La2YPt2AgIn3 (space group Amm2) / r²SCAN / electronic density of states at the Fermi level N(E_F): 0.47 per eV per atom
Sr2Mg6Zn3 (space group P-62m) / r²SCAN / electronic density of states at the Fermi level N(E_F): 0.66 per eV per atom
MgPdPt (space group P6_3/mmc) / r²SCAN / electronic density of states at the Fermi level N(E_F): 0.56 per eV per atom
Ca5Bi (space group Cmmm) / r²SCAN / electronic density of states at the Fermi level N(E_F): 0.64 per eV per atom
ZnCrN2 (space group Pna2_1) / r²SCAN / electronic density of states at the Fermi level N(E_F): 0.081 per eV per atom
Ir2CuZn (space group C2/m) / r²SCAN / electronic density of states at the Fermi level N(E_F): 0.86 per eV per atom
La2Pt4In3 (space group Cmce) / r²SCAN / electronic density of states at the Fermi level N(E_F): 0.50 per eV per atom
Mn3Ni2RhAs3 (space group Amm2) / r²SCAN / electronic density of states at the Fermi level N(E_F): 0.38 per eV per atom